Task: estimate the DFT-LDA result for ZrTi2S6 (space group #164).
Answer: lowest zone-center optical phonon frequency (negative if imaginary) 37.18 cm-1

Q: What does PET-OMat-S (machine-learned potential) give for PdCo6 (space group #164)?
A: The lowest zone-center optical phonon frequency (negative if imaginary) is 31.88 cm-1.

Task: estimate the GGA-PBE result for Be (space group #194) (+1.6% biaxial strain in the (0001) plane) (remark: doubtful).
Answer: lowest zone-center optical phonon frequency (negative if imaginary) 490.1 cm-1

Task: estimate the PET-OMat-S (machine-learned potential) result for CuMgO2 (space group #156).
Answer: lowest zone-center optical phonon frequency (negative if imaginary) 98.37 cm-1

Q: What does PET-OMat-S (machine-learned potential) give for Ni4GeSi3 (space group #146)?
A: The lowest zone-center optical phonon frequency (negative if imaginary) is 104.6 cm-1.

Q: What does PET-OMat-S (machine-learned potential) give for CuPt-ordered GaInP2 (+1.5% uniaxial strain along [0001], other dimensions held)?
A: The lowest zone-center optical phonon frequency (negative if imaginary) is 61.03 cm-1.

Task: estimate the PET-MAD-S 1.6 (machine-learned potential) result for CSi9 (space group #160).
Answer: lowest zone-center optical phonon frequency (negative if imaginary) 88.90 cm-1

Q: What does SevenNet-0 (machine-learned potential) give for Zr3Sn (space group Fm-3m) (+3% uniaxial strain along [111])?
A: The lowest zone-center optical phonon frequency (negative if imaginary) is 99.99 cm-1.